## Rb2NaScBr6 in I4/m
DD-RSH-CAM results
computed largest energy gap near the Fermi level: 6.689 eV
computed E_LUMO − E_HOMO: 6.689 eV

## tetragonal Ti2In in I4/mmm, Zr_Ti, on 1 of 18 sublattice sites
r²SCAN results
energy of substitution: 0.14 eV

## triclinic In2Ga5Sb7 in P1, Vac_Sb^× (site 3 of 7), periodic cell with 28 atoms
r²SCAN results
mean radial shift ⟨Δr⟩ of the defect's first neighbours (negative if inward): -0.321 Å
largest atomic shift in the host crystal: 1.399 Å

## Ca2Pt4ZnSi3 in P-4m2, Ag substituting for Pt (site 2 of 3), 1 in 16
SOGGA results
average DOS within approximately ±0.4 eV of the Fermi level: 0.494 states/eV per atom

## orthorhombic Pt6Ni5Si in Cmmm, (010) face, 11.5 Å thick film
r2SCAN+rVV10 results
average DOS within approximately ±0.2 eV of the Fermi level: 0.956 states/eV per atom
electron spin polarization in an energy window around E_F: -60.21 %
largest on-site spin moment: 1.075 Bohr magnetons

## tetragonal U3Si, (101) face, 7.3 Å thick film
HSE06 results
remark: doubtful: it includes the strain energy of another functional's geometry
surface energy per unit area: 1.86 J m⁻²

## monoclinic Pd8Si2S in C2/m
MACE-MPA-0 (machine-learned potential) results
remark: doubtful: it relaxed to a cell whose proportions differ from the given one's by over 8%; without LO-TO splitting
top zone-centre optical mode: 298 cm^-1

## tetragonal HfTiN2O in I4mm, Ga_Ti, on 1 of 5 sublattice sites
SOGGA11 results
energy of substitution: 5.36 eV